DFT (LDA) gives a neutral Cd vacancy in CdBeSSe (P3m1) (36-atom cell, μ_i = μ_i(pure element)) (remark: doubtful: it includes the strain energy of another functional's geometry) a formation energy of 1.76 eV.
DFT-HSE06 gives neutral antisite Ag on the Au sublattice (next to 6 Ag and 7 Au) in Ag6Au8Pt (R-3) (30-atom cell, μ_i = μ_i(pure element)) (remark: doubtful: it includes the strain energy of another functional's geometry) a formation energy of 0.03 eV.